Relaxed structures from a DFT study of these cases:
- the reaction Al* + PEt3(g) → Al(PEt3)* at a top Al atom (originally bonded to 3 F and 3 O) on fluorinated α-Al2O3(0001), with 10.2 F per nm²
- the reaction Al(PEt3)* + 3 F* → Al vacancy + AlF3(PEt3)(g) at a top Al atom (originally bonded to 3 F and 3 O) on fluorinated α-Al2O3(0001), with 10.2 F per nm²
- the reaction Al* + 3 F* → Al vacancy + AlF3(g) at a top Al atom (originally bonded to 3 F and 3 O) on fluorinated α-Al2O3(0001), with 10.2 F per nm²
- the reaction Al* + 3 F* + PEt3(g) → Al vacancy + AlF3(PEt3)(g) at a top Al atom (originally bonded to 3 F and 3 O) on fluorinated α-Al2O3(0001), with 10.2 F per nm²
- a top Al atom (originally bonded to 3 F and 3 O) carrying 1 PEt3 on fluorinated α-Al2O3(0001), with 10.2 F per nm²

They can include metastable forms and reference structures, such as a clean host or a free molecule. Learned potentials proposed many of the starting structures, and made any amorphous part.

A slab (Al56C6F28H15O70P), relaxed in r2SCAN+rVV10 with the first 42 atoms held:
176
Lattice="12.5758 0 0 -6.2879 10.891 0 0 0 30" pbc="T T F"
F 8.126 1.446 6.001
F 3.639 3.002 6.001
F -0.848 4.56 6
F 7.23 6.113 6.001
F 2.74 7.672 6
F -1.755 9.225 6
F 6.331 10.783 6
Al 0.031 0.167 7.603
Al 8.114 1.724 7.604
Al 3.624 3.28 7.603
Al -0.867 4.836 7.604
Al 7.217 6.391 7.604
Al 2.726 7.947 7.604
Al -1.766 9.503 7.603
F 8.436 0.029 8.319
F 3.944 1.584 8.319
F -0.547 3.14 8.318
F 7.538 4.697 8.318
F 3.046 6.253 8.318
F -1.445 7.808 8.318
F 6.639 9.364 8.318
O 11.106 0.622 8.385
O 1.325 1.072 8.357
O 6.614 2.178 8.385
O 9.409 2.628 8.357
O 2.123 3.734 8.385
O 4.918 4.184 8.357
O -2.368 5.29 8.385
O 0.427 5.74 8.357
O 5.716 6.846 8.385
O -4.065 7.295 8.357
O 1.225 8.402 8.385
O 4.02 8.852 8.357
O -3.267 9.957 8.384
O -0.472 10.407 8.357
Al 5.508 1.033 9.221
Al 1.017 2.589 9.221
Al 9.102 4.145 9.221
Al 4.61 5.701 9.221
Al 0.118 7.257 9.221
Al -4.372 8.813 9.221
Al 3.712 10.369 9.221
Al 2.672 0.477 9.54
Al 10.75 2.033 9.536
Al 6.248 3.583 9.545
Al -2.726 6.693 9.537
Al 5.358 8.246 9.538
Al 0.869 9.806 9.539
Al 1.764 5.133 9.553
O 4.302 0.103 10.472
O 6.817 0.517 10.488
O 9.616 0.904 10.47
O -0.204 1.671 10.467
O 2.324 2.082 10.491
O 5.123 2.451 10.476
O 7.876 3.23 10.452
O 10.414 3.644 10.484
O 0.622 4.01 10.487
O 3.382 4.779 10.468
O 5.912 5.198 10.472
O 8.714 5.573 10.47
O -1.106 6.338 10.468
O 1.421 6.754 10.491
O 4.22 7.125 10.467
O 6.987 7.892 10.458
O -3.061 8.305 10.48
O -0.263 8.684 10.477
O 2.498 9.439 10.468
O 5.019 9.864 10.486
O -4.749 10.241 10.465
Al 0.031 0.016 11.275
Al 8.083 1.578 11.282
Al 3.608 3.123 11.33
Al -0.894 4.691 11.315
Al 7.183 6.231 11.296
Al 2.715 7.775 11.301
Al -1.778 9.342 11.284
Al 5.385 1.041 11.846
Al 0.895 2.606 11.84
Al 8.938 4.186 11.81
Al 4.465 5.688 11.828
Al -0.002 7.242 11.822
Al -4.486 8.796 11.806
Al 3.594 10.354 11.794
O 8.391 0.143 12.639
O 11.195 0.508 12.619
O 6.696 2.038 12.647
O 9.172 2.536 12.589
O 4.692 4.053 12.624
O 7.427 4.805 12.636
O 0.2 5.599 12.636
O 5.767 6.739 12.613
O 8.305 7.154 12.624
O 1.287 8.299 12.641
O 6.579 9.472 12.616
O -3.184 9.841 12.607
O 1.082 0.957 12.66
O 3.869 1.666 12.653
O -0.639 3.211 12.704
O 2.186 3.599 12.663
O -2.305 5.137 12.666
O 2.959 6.359 12.67
O -1.506 7.907 12.66
O 3.805 8.71 12.651
O -0.667 10.276 12.706
Al 10.71 2.092 13.413
Al 2.707 0.538 13.529
Al 5.457 8.325 13.545
Al 0.977 9.9 13.526
Al 6.272 3.66 13.641
Al -2.669 6.77 13.607
Al 1.807 5.197 13.653
Al 8.053 1.617 13.895
Al -0.963 4.652 13.944
Al 7.102 6.227 13.883
Al 2.612 7.781 13.901
Al -1.871 9.308 13.871
Al 6.221 10.848 13.872
Al 3.524 3.094 13.955
F 7.019 0.396 14.708
O 9.678 1.148 14.706
F 5.09 2.73 14.721
O 7.672 3.113 14.746
F 8.7 5.682 14.676
O 6.797 7.766 14.721
O -2.999 8.224 14.731
O 5.09 9.715 14.693
F -2.232 10.791 14.717
O 2.493 1.905 14.784
F 0.576 4.279 14.753
O 3.184 4.643 14.783
O 5.99 5.141 14.752
O -1.319 6.194 14.781
O 1.491 6.693 14.759
F 4.159 7.24 14.828
F -0.326 8.828 14.847
O 2.303 9.331 14.791
O -4.81 10.481 14.844
O 10.514 3.498 14.921
O -0.361 1.408 15.075
Al 3.613 10.359 15.3
Al 4.481 5.539 15.511
Al -0.025 7.113 15.493
Al -4.524 8.758 15.451
Al 8.835 3.974 15.707
Al 1.304 1.168 15.767
Al 10.808 2.008 16.13
F 10.41 0.23 16.82
F 9.272 2.585 16.846
H 1.52 3.516 16.821
F 8.45 4.964 16.981
F 4.385 5.764 17.137
F -0.035 7.251 17.134
F -4.528 8.884 17.094
F 1.345 1.05 17.405
H 0.876 4.946 17.559
H -1.652 5.235 17.627
C 1.079 3.887 17.747
P -0.59 3.133 18.011
C -1.603 4.575 18.498
H 2.995 4.254 18.628
H 9.952 4.234 18.666
C 2.074 3.734 18.892
H 2.308 2.685 19.073
H 0.024 1.173 19.23
H 10.041 1.198 19.198
C -0.551 2.06 19.493
H -0.088 5.779 19.499
C -1.072 5.354 19.697
H 1.698 4.172 19.817
H -1.746 6.184 19.907
C 10.625 1.688 19.978
H 0.003 2.584 20.275
H 10.066 2.561 20.316
H -1.013 4.734 20.593
H 10.701 0.995 20.817

A slab (Al56C6F28H15O70P), relaxed in r2SCAN+rVV10 with the first 42 atoms held:
176
Lattice="12.5758 0 0 -6.2879 10.891 0 0 0 30" pbc="T T F"
F 8.126 1.446 6.001
F 3.639 3.002 6.001
F -0.848 4.56 6
F 7.23 6.113 6.001
F 2.74 7.672 6
F -1.755 9.225 6
F 6.331 10.783 6
Al 0.031 0.167 7.603
Al 8.114 1.724 7.604
Al 3.624 3.28 7.603
Al -0.867 4.836 7.604
Al 7.217 6.391 7.604
Al 2.726 7.947 7.604
Al -1.766 9.503 7.603
F 8.436 0.029 8.319
F 3.944 1.584 8.319
F -0.547 3.14 8.318
F 7.538 4.697 8.318
F 3.046 6.253 8.318
F -1.445 7.808 8.318
F 6.639 9.364 8.318
O 11.106 0.622 8.385
O 1.325 1.072 8.357
O 6.614 2.178 8.385
O 9.409 2.628 8.357
O 2.123 3.734 8.385
O 4.918 4.184 8.357
O -2.368 5.29 8.385
O 0.427 5.74 8.357
O 5.716 6.846 8.385
O -4.065 7.295 8.357
O 1.225 8.402 8.385
O 4.02 8.852 8.357
O -3.267 9.957 8.384
O -0.472 10.407 8.357
Al 5.508 1.033 9.221
Al 1.017 2.589 9.221
Al 9.102 4.145 9.221
Al 4.61 5.701 9.221
Al 0.118 7.257 9.221
Al -4.372 8.813 9.221
Al 3.712 10.369 9.221
Al 2.672 0.476 9.541
Al 10.751 2.032 9.537
Al 6.248 3.583 9.545
Al -2.726 6.693 9.537
Al 5.358 8.246 9.538
Al 0.868 9.806 9.539
Al 1.764 5.133 9.553
O 4.302 0.103 10.471
O 6.817 0.517 10.488
O 9.616 0.904 10.472
O -0.204 1.67 10.468
O 2.324 2.082 10.491
O 5.124 2.451 10.475
O 7.876 3.229 10.452
O 10.414 3.644 10.485
O 0.621 4.009 10.486
O 3.382 4.779 10.467
O 5.912 5.198 10.472
O 8.714 5.572 10.47
O -1.107 6.338 10.468
O 1.421 6.753 10.49
O 4.219 7.126 10.467
O 6.987 7.893 10.458
O -3.061 8.305 10.48
O -0.264 8.683 10.477
O 2.498 9.44 10.468
O 5.019 9.865 10.488
O -4.749 10.241 10.467
Al 0.031 0.015 11.28
Al 8.082 1.577 11.283
Al 3.608 3.123 11.328
Al -0.894 4.69 11.315
Al 7.183 6.231 11.294
Al 2.714 7.776 11.3
Al -1.778 9.342 11.284
Al 5.386 1.041 11.846
Al 0.896 2.605 11.841
Al 8.937 4.186 11.81
Al 4.465 5.689 11.827
Al -0.004 7.24 11.822
Al -4.486 8.796 11.807
Al 3.594 10.354 11.795
O 8.39 0.142 12.639
O 11.197 0.508 12.624
O 3.871 1.667 12.649
O 6.696 2.039 12.649
O 9.17 2.537 12.59
O 4.694 4.055 12.623
O 7.425 4.807 12.633
O 0.199 5.597 12.635
O 5.765 6.74 12.612
O 8.305 7.153 12.624
O 1.285 8.298 12.637
O 6.58 9.473 12.619
O -3.184 9.84 12.607
O 1.081 0.957 12.664
O -0.638 3.207 12.707
O 2.188 3.6 12.659
O -2.306 5.133 12.669
O 2.958 6.359 12.669
O -1.507 7.905 12.661
O 3.804 8.71 12.651
O -0.667 10.274 12.706
Al 10.706 2.093 13.411
Al 2.71 0.54 13.526
Al 5.456 8.326 13.544
Al 0.974 9.898 13.525
Al 6.273 3.663 13.64
Al -2.669 6.767 13.609
Al 1.807 5.195 13.653
Al 8.051 1.619 13.898
Al -0.959 4.648 13.946
Al 7.1 6.229 13.879
Al 2.607 7.777 13.898
Al -1.871 9.306 13.873
Al 6.223 10.85 13.885
Al 3.528 3.096 13.951
F 7.021 0.397 14.71
O 9.682 1.138 14.702
F 5.094 2.731 14.719
O 7.679 3.125 14.743
F 0.582 4.273 14.748
F 8.692 5.679 14.676
O 6.796 7.766 14.72
O -3 8.222 14.734
O 5.088 9.712 14.695
F -2.23 10.791 14.716
O 2.495 1.908 14.771
O 3.186 4.644 14.782
O 5.992 5.143 14.754
O -1.319 6.189 14.779
O 1.487 6.69 14.756
F 4.155 7.24 14.826
F -0.329 8.824 14.847
O 2.295 9.324 14.787
O -4.805 10.482 14.849
O 10.525 3.483 14.925
O -0.354 1.394 15.117
Al 3.604 10.345 15.296
Al 4.481 5.542 15.51
Al -0.028 7.106 15.498
Al -4.525 8.757 15.452
Al 8.86 3.977 15.696
Al 1.325 1.171 15.773
Al 10.779 1.977 16.141
F 10.367 0.198 16.827
F 9.218 2.548 16.808
H 1.307 3.536 16.901
F 8.646 4.985 16.999
F 4.401 5.775 17.136
F -0.034 7.244 17.138
F -4.557 8.89 17.095
F 1.476 1.11 17.407
H 0.449 4.89 17.578
C 0.831 3.89 17.815
P -0.707 2.933 18.146
H -2.006 4.942 18.185
H 2.656 4.672 18.618
C 1.869 3.983 18.927
H -0.029 0.777 18.967
C -1.73 4.22 18.956
H 2.323 3.011 19.114
H 8.951 3.154 19.054
C -0.584 1.604 19.403
H 10.952 1.271 19.491
H -1.05 4.743 19.637
C 9.604 3.74 19.697
H 1.44 4.357 19.857
H 9.032 4.606 20.033
H 9.859 3.143 20.573
C -0.032 1.972 20.778
H 1.047 2.098 20.752
H -0.471 2.888 21.174
H -0.255 1.167 21.481
